Calculated properties

Ca3 Pd2 in R3̄
functional: HSE06 hybrid DFT
N(E) within ~0.4 eV of E_F: 0.366 states/eV per atom

Ca2 Ga1 Ge4 Ni3 in P4̄m2, neutral vacant Ni site (4-fold site), 30-atom cell
functional: r2SCAN+rVV10
N(E) within ~0.4 eV of E_F: 0.403 states/eV per atom

Y2Ni2Te in P-6m2, (11-20) surface, 4.0 Å film
functional: r2SCAN meta-GGA
N(E) within ~0.2 eV of E_F: 0.666 states/eV per atom

YPt3As in I4mm, (100) surface, 6.0 Å film
functional: MACE-MPA-0 (machine-learned potential)
γ_surf: 1.24 J m-2

Hf2 Te8 Ti1 V1 in C2/m
functional: rev-vdW-DF2
calculated E_gap: 0.00 eV

Ga3 Ni1 Sr1 in I4mm, neutral B interstitial defect, 25-atom cell, from the pure elements
functional: HSE06 hybrid DFT
remark: doubtful: it includes the strain energy of another functional's geometry
E_form: 1.44 eV

Ge1 Se2 Sn1 Te2 in P1
functional: GW (G0W0 from r2SCAN)
median of the energy distribution of optical transitions: 4.266 eV

Br1 Ca2 Cl1 F1 H1 in I2₁2₁2₁
functional: rVV10
bulk modulus B: 33 GPa

Co1 Ni1 Si4 in Pmmn, Co-site Pd, 1 in 4
functional: r2SCAN meta-GGA
lattice constant a: 3.808 Å
b-axis length: 5.362 Å
unit cell dimension c: 7.646 Å
average distance from the dopant site to its 8 nearest neighbors: 2.439 Å
ΔV_atom/V_atom: 3.007 %

β-PtAl
functional: PET-OMat-S (machine-learned potential)
cell volume per atom: 14.8 Å³ per atom

MgY2ZrO6 in P21/c, neutral O vacancy (site 2 of 3), 40-atom cell, from the pure elements
functional: r2SCAN meta-GGA
E_form: 6.99 eV

ScBiSb2Se6 in Cm
functional: r2SCAN+D3(BJ)
harmonic mean of the directional hole effective masses: 0.458 m₀